Simulation summary

Formula & Case & Method & Remark & Initial-state O 1s binding-energy shift (relative to its element's mean in the defect-free film) [eV] & Initial-state O 1s binding-energy shift (relative to the same atom without the defect) [eV] \\
\hline
a-InGaZnO (In:Ga:Zn = 5:1:6) & O atom (bonded to 2 In and 1 Ga; 3.99 Å from the defect) at an O vacancy (charge +2; the missing O was bonded to 4 In; nearest metals In at 1.7 Å, In at 2.1 Å, In at 2.3 Å, In at 2.5 Å and Zn at 3.2 Å) & r2SCAN meta-GGA & not checked against measurements; a learned potential made the glass; includes a lasting rearrangement of the glass; without the cell's charged background, about 0.2 eV higher per unit of positive charge; with the core hole its sign may differ & -0.29 & -0.11 \\
amorphous phase of InGaZnO4 (270 K/ps quench) & O atom (bonded to 1 In, 1 Ga and 1 Zn; 2.52 Å from the defect) at interstitial H (charge +1; as a hydroxyl; nearest metals Zn at 2.2 Å, Ga at 2.4 Å, Zn at 2.6 Å, Zn at 2.7 Å and In at 2.7 Å) & r2SCAN meta-GGA & not checked against measurements; a learned potential made the glass; without the cell's charged background, about 0.2 eV higher per unit of positive charge; with the core hole its sign may differ & -0.34 & 0.04 \\
amorphous In-Ga-Zn oxide (In:Ga:Zn = 1:3:2) & O atom (bonded to 3 Ga; 2.84 Å from the defect) at an O vacancy holding one H (charge +1; as H on metal; the missing O was bonded to 1 In, 1 Ga and 2 Zn; nearest metals Ga at 1.7 Å, Zn at 2.1 Å, Zn at 2.3 Å, In at 2.8 Å and Ga at 3.5 Å) & r2SCAN meta-GGA & not checked against measurements; a learned potential made the glass; without the cell's charged background, about 0.2 eV higher per unit of positive charge; with the core hole its sign may differ & 1.01 & -0.02 \\
a-InGaZnO (In:Ga:Zn = 1:1:4) & O atom (bonded to 1 In and 3 Zn; 4.00 Å from the defect) at interstitial H (charge +1; as a hydroxyl; nearest metals Zn at 2.5 Å, Zn at 2.5 Å, Zn at 2.6 Å, Zn at 2.7 Å and Ga at 3.2 Å) & r2SCAN meta-GGA & not checked against measurements; a learned potential made the glass; without the cell's charged background, about 0.2 eV higher per unit of positive charge; with the core hole its sign may differ & 0.52 & 0.47 \\
amorphous indium zinc oxide with an atomic In:Zn ratio of 1:1 & O atom (bonded to 2 In and 1 Zn; to 3 In and 1 Zn without the defect; 3.74 Å from the defect) at interstitial H (charge -1; as a hydroxyl; nearest metals Zn at 2.3 Å, In at 2.5 Å, In at 2.6 Å, In at 2.8 Å and In at 2.8 Å) & r2SCAN meta-GGA & not checked against measurements; a learned potential made the glass; metals trap two of the electrons, and in HSE06 such forms are almost never as stable as charge +1; includes a lasting rearrangement of the glass; without the cell's charged background, about 0.2 eV higher per unit of positive charge; with the core hole its sign may differ & -0.36 & -0.43 \\
a-InGaZnO (In:Ga:Zn = 5:1:3) & O atom (bonded to 1 In and 2 Zn; to 1 In and 3 Zn without the defect; 3.13 Å from the defect) at interstitial H (charge -1; as H on metal; nearest metals Zn at 1.7 Å, In at 2.0 Å, In at 3.0 Å, Zn at 3.1 Å and In at 3.5 Å) & r2SCAN meta-GGA & not checked against measurements; a learned potential made the glass; usually not the lowest form at this charge; without the cell's charged background, about 0.2 eV higher per unit of positive charge; with the core hole its sign may differ & -0.36 & -0.47 \\
a-InGaZnO (In:Ga:Zn = 1:2:1) & O atom (bonded to 1 Ga and 3 Zn; 2.89 Å from the defect) at an O vacancy holding one H (charge +1; as H on metal; the missing O was bonded to 1 In, 1 Ga and 1 Zn; nearest metals Ga at 1.7 Å, Zn at 1.9 Å, In at 2.9 Å, Zn at 3.5 Å and Ga at 3.5 Å) & r2SCAN meta-GGA & not checked against measurements; a learned potential made the glass; includes a lasting rearrangement of the glass; without the cell's charged background, about 0.2 eV higher per unit of positive charge; with the core hole its sign may differ & 0.69 & 0.23 \\
a-InGaZnO (In:Ga:Zn = 2:1:1) & O atom (bonded to 1 In, 1 Ga and 1 Zn; 2.73 Å from the defect) at an O vacancy holding two H (charge +2; as one H on metal and a hydroxyl; the missing O was bonded to 1 In, 1 Ga and 1 Zn; nearest metals Ga at 1.8 Å, Zn at 2.1 Å, In at 2.1 Å, Ga at 3.0 Å and Zn at 3.6 Å) & r2SCAN meta-GGA & not checked against measurements; a learned potential made the glass; includes a lasting rearrangement of the glass; without the cell's charged background, about 0.2 eV higher per unit of positive charge; with the core hole its sign may differ & -0.18 & 0.35 \\
amorphous In2O3 & O atom (bonded to 4 In; 3.65 Å from the defect) (the lower in shift of 2 such) at an O vacancy (charge +2; the missing O was bonded to 3 In; nearest metals In at 2.2 Å, In at 2.6 Å, In at 2.7 Å, In at 3.4 Å and In at 3.7 Å) & r2SCAN meta-GGA & not checked against measurements; a learned potential made the glass; includes a lasting rearrangement of the glass; without the cell's charged background, about 0.2 eV higher per unit of positive charge; with the core hole its sign may differ & 0.20 & -0.15 \\
amorphous indium gallium oxide with an atomic In:Ga ratio of 1:1 & O atom (bonded to 1 In and 2 Ga; 2.81 Å from the defect) at an O vacancy (charge 0; the missing O was bonded to 3 In; nearest metals In at 1.8 Å, In at 2.0 Å, In at 2.0 Å, Ga at 3.2 Å and In at 3.6 Å) & r2SCAN meta-GGA & not checked against measurements; a learned potential made the glass; with the core hole its sign may differ & 0.62 & 0.28 \\
a-InGaZnO (In:Ga:Zn = 3:2:1) & O atom (bonded to 3 Ga; 3.87 Å from the defect) at interstitial H (charge -1; as a hydroxyl; nearest metals Ga at 2.3 Å, Zn at 2.5 Å, Ga at 2.6 Å, In at 2.8 Å and In at 2.8 Å) & r2SCAN meta-GGA & not checked against measurements; a learned potential made the glass; metals trap two of the electrons, and in HSE06 such forms are almost never as stable as charge +1; includes a lasting rearrangement of the glass; without the cell's charged background, about 0.2 eV higher per unit of positive charge; with the core hole its sign may differ & 0.04 & -0.17 \\
amorphous In-Ga-Zn oxide (In:Ga:Zn = 1:1:2) & O atom (bonded to 1 Ga and 2 Zn; 3.05 Å from the defect) at an O vacancy holding one H (charge +1; as H on metal; the missing O was bonded to 2 In and 2 Zn; nearest metals Zn at 1.9 Å, In at 2.1 Å, In at 2.5 Å, Zn at 3.0 Å and Ga at 3.4 Å) & r2SCAN meta-GGA & not checked against measurements; a learned potential made the glass; without the cell's charged background, about 0.2 eV higher per unit of positive charge; with the core hole its sign may differ & -0.64 & 0.02 \\
amorphous In-Ga-Zn oxide (In:Ga:Zn = 3:1:2) & O atom (bonded to 1 In and 3 Zn; 2.71 Å from the defect) at an O vacancy (charge +2; the missing O was bonded to 1 In and 2 Zn; nearest metals Zn at 2.2 Å, In at 2.6 Å, Zn at 2.9 Å, Zn at 3.2 Å and In at 3.2 Å) & r2SCAN meta-GGA & not checked against measurements; a learned potential made the glass; without the cell's charged background, about 0.2 eV higher per unit of positive charge; with the core hole its sign may differ & 0.06 & 0.53 \\
a-InGaZnO (In:Ga:Zn = 2:1:2) & O atom (bonded to 1 In, 1 Ga and 1 Zn; to 2 In, 1 Ga and 1 Zn without the defect; 2.86 Å from the defect) at an O vacancy holding two H (charge 0; as two H on metals; the missing O was bonded to 2 In, 1 Ga and 1 Zn; nearest metals Zn at 1.9 Å, In at 2.2 Å, Ga at 2.3 Å, In at 2.6 Å and Zn at 3.1 Å) & r2SCAN meta-GGA & not checked against measurements; a learned potential made the glass; includes a lasting rearrangement of the glass; with the core hole its sign may differ & 0.43 & -0.06 \\
amorphous In-Zn oxide (In:Zn = 2:1) & O atom (bonded to 4 In; 3.38 Å from the defect) at interstitial H (charge +1; as a hydroxyl; nearest metals In at 2.4 Å, In at 2.7 Å, In at 2.8 Å, In at 2.9 Å and In at 3.3 Å) & r2SCAN meta-GGA & not checked against measurements; a learned potential made the glass; without the cell's charged background, about 0.2 eV higher per unit of positive charge; with the core hole its sign may differ & 0.07 & 0.22 \\
a-InGaZnO (In:Ga:Zn = 2:3:1) & O atom (bonded to 3 Ga; 3.01 Å from the defect) at an O vacancy (charge +2; the missing O was bonded to 1 In and 2 Ga; nearest metals In at 2.1 Å, Ga at 2.3 Å, Ga at 2.5 Å, Ga at 2.6 Å and Ga at 3.5 Å) & r2SCAN meta-GGA & not checked against measurements; a learned potential made the glass; without the cell's charged background, about 0.2 eV higher per unit of positive charge; with the core hole its sign may differ & -0.09 & -0.38 \\
amorphous In-Ga-Zn oxide (In:Ga:Zn = 2:1:3) & O atom (bonded to 2 In and 2 Zn; 2.99 Å from the defect) at an O vacancy holding one H (charge +1; as H on metal; the missing O was bonded to 1 In, 1 Ga and 2 Zn; nearest metals Ga at 1.8 Å, Zn at 2.0 Å, Zn at 2.4 Å, In at 2.6 Å and Zn at 3.5 Å) & r2SCAN meta-GGA & not checked against measurements; a learned potential made the glass; without the cell's charged background, about 0.2 eV higher per unit of positive charge; with the core hole its sign may differ & 0.09 & 0.24 \\
amorphous indium gallium oxide with an atomic In:Ga ratio of 1:5 & O atom (bonded to 3 Ga; 3.79 Å from the defect) at an O vacancy (charge 0; the missing O was bonded to 3 Ga; nearest metals Ga at 1.5 Å, Ga at 1.8 Å, Ga at 2.1 Å, Ga at 3.2 Å and Ga at 3.5 Å) & r2SCAN meta-GGA & not checked against measurements; a learned potential made the glass; with the core hole its sign may differ & -0.17 & -0.23 \\
amorphous indium gallium oxide with an atomic In:Ga ratio of 3:1 & O atom (bonded to 4 In; 2.47 Å from the defect) at interstitial H (charge +1; as a hydroxyl; nearest metals In at 2.7 Å, In at 2.8 Å, In at 2.8 Å, In at 3.0 Å and In at 3.0 Å) & r2SCAN meta-GGA & not checked against measurements; a learned potential made the glass; includes a lasting rearrangement of the glass; without the cell's charged background, about 0.2 eV higher per unit of positive charge; with the core hole its sign may differ & -0.10 & -0.28 \\